DFT results

We ran HISS on S at the O position in beta-Ga2O3 in C2/m (on the O site with 3 Ga neighbours at a mean 1.91 Å, net spin 1 μB at charge +1 and 0 μB at charge 0) (remark: one charge is never the lowest (negative U); the host also self-traps holes; such values missed their lab check) and found that its vertical emission energy for radiative hole capture at charge state 0 is 0.56 eV and its vertical hole photoionization energy of the defect in charge state +1 is 2.76 eV.
When Be at the Si position paired with F at the C position in 4H-SiC in P63mc (4H polytype, charge -1, on the C site with 4 Si at 1.89 Å and the Si site with 4 C at 1.89 to 1.90 Å, atom: Si with 1 F at 1.67 Å and 3 C at 1.83 to 1.86 Å, 1.7 Å from the defect) is calculated with HSE06 ΔSCF on r2SCAN geometries (remark: such values missed their lab check; the frozen core may make Si's shifts 10 to 20% too large), the Si 2p XPS chemical shift vs. the equivalent site in the defect-free crystal is 0.65 eV and the Si 2p BE shift referenced to the mean over Si sites in the pristine host is 0.63 eV.
When an In atom (bonded to 6 O; 2.46 Å from the defect) at interstitial H (charge +1; as a hydroxyl; nearest metals Zn at 2.4 Å, In at 2.5 Å, Zn at 2.5 Å, In at 2.6 Å and Zn at 3.0 Å) in amorphous indium-zinc oxide (1:3 In:Zn) is calculated with r²SCAN (remark: such values missed their lab check, which had only other elements; a learned potential made the glass), the ¹¹⁵In NMR quadrupolar coupling parameter C_Q is 224 MHz and the η_Q is 0.39.
We ran r2SCAN+rVV10 on the band of the torsion of OH bonded to Si (2 modes per cell) at the reacting site before the step O-HfCl3* + glycol → O-HfCl2(OCH2CH2OH)* + HCl (earlier: HfCl4 binds at O-H and loses Cl as HCl) on α-cristobalite SiO2(101) surface with 4.9 single silanol groups per nm² (1.6 nm² cell) (remark: such values missed their lab check in r2SCAN+rVV10; less sure, as it couples to atoms that were held) and found that its harmonic wavenumber of the lowest mode in the band is 482 1/cm, its ν̃_harm of the band's highest-wavenumber component is 509 1/cm, its harmonic vibrational frequency for an electric field normal to the surface is 487 1/cm and its harmonic vibrational frequency (E ∥ surface) is 498 1/cm.
When Mg on Hf's site next to S on O's site in monoclinic HfO2 in P21/c (charge +1, spin 1/2, on the O site with 3 Hf at a mean 2.08 Å, about C1 symmetry) is calculated with PBEsol on HSE06 geometries (remark: this charge is never the stable one), the total spin population on the Hf atoms is 0.04 electrons, the total spin population on the Mg atoms is 0.00 electrons, the total spin population on the O atoms is 0.43 electrons and the total spin population on the S atoms is 0.53 electrons.
We ran r2SCAN+rVV10 on tetragonal (P42/nmc) ZrO2 with Ho on 6.25% of the cation sites and compensating vacancies on 1.56% of the O sites (stress-free, one quasi-random Zr30Ho2O63 cell) (remark: this method missed its lab check) and found that its relative energy (polar Pca2_1 phase = 0) is -2.8 meV per formula unit.
We ran harmonic transition-state theory on r2SCAN+rVV10//rev-vdW-DF2 on the decomposition of chemisorbed or physisorbed AlH(CH3)F to surface-bound Al(CH3)F and H on Al/Ru-terminated RuAl(110) (remark: the same calculation in rev-vdW-DF2 missed its lab check on barriers; the slab's lower magnetic state isn't used) and found that its log10 of the forward rate constant in s⁻¹ at 200 °C is 12.7, its log10 of the forward rate constant in s⁻¹ at 300 °C is 12.8, its log10 of the forward rate constant in s⁻¹ at 400 °C is 12.9, its lg(k_rev/s⁻¹) at 300 °C, site-normalised, unit coverages is 12.6 and its common logarithm of the reaction probability per molecule striking the surface from the gas at 300 °C is 0.0.
We ran RPBE on r2SCAN geometries on Ge_Ru in a-Ru50Ti50 (mean over sites) (remark: the same calculation in r2SCAN missed its lab check; a learned potential made the glass; sites were chosen for an easy hop of the host's atom) and found that its difference in vacancy-mediated diffusion activation energy from Ru self-diffusion, taken as barrier difference less vacancy binding energy is -0.28 eV.
We ran HSE on near-interface O interstitial in the o-Hf0.5Zr0.5O2(100)/a-Al2O3 stack (0.6 Å into the orthorhombic Hf0.5Zr0.5O2 from interface 1, bonded to 1 Hf + 1 O + 1 Zr at charge 0, bonded to 2 Al + 1 Hf + 1 Zr at charge -2) (remark: one site in one model; the defect moves or rebonds away from this site; its depth differs with its charge; this method missed its lab check; includes rebonding) and found that its mass-weighted atomic displacement on charge capture or emission, ΔQ (0/-2) is 15.1 amu^½ Å.
When an O atom (bonded to 3 In at 2.05 to 2.17 Å) in amorphous InGaZnO_x (In/Ga/Zn molar ratio 2/3/1) (defect-free, quenched sample 8) is calculated with r2SCAN with semicore states (remark: such values missed their lab check; a learned potential made the glass), the ¹⁷O quadrupole coupling constant (C_Q) is 5.72 MHz.
When the gas-phase ion-pair formation e⁻ + GaCp3 → GaCp2⁺ + Cp⁻ + e⁻ is calculated with PBE0-D3(BJ)//ωB97X-D3(BJ) (remark: not checked against measurements), the thermodynamic threshold energy at 0 K is 6.51 eV.
When a shorted capacitor of wurtzite Al0.67Sc0.33N (0001) between Mo(110) electrodes (8 cation planes thick, ordered alloy with zigzag chains of the rarer cation, bcc Mo strained to fit the film, abrupt single-domain model, with 1/3 N added for each outermost cation at its top interface) is calculated with RPBE on r2SCAN+rVV10 geometries (remark: not checked against measurements; an electrode reconstructed), the interface-averaged electron Schottky barrier in the up-polarized state minus that in the down-polarized state is 0.01 eV and the energy per unit area for upward polarization relative to downward is -0.77 J/m².